{"formula": "B4C", "sg": "Cm", "case": "Al interstitial", "xc": "r²SCAN", "remark": "the spin is unsure; a lower state may be missing", "local magnetic moment on the Al atom in charge state -2, within its PAW sphere [μB]": 0.07}